[CHGNet 0.3.0 (machine-learned potential)] hcp Mg (P63/mmc), -2.4% uniaxial strain along [11-20]: energy relative to the unstrained structure = 1.139 meV/atom, axial stress under uniaxial loading (tensile positive) = -0.637 GPa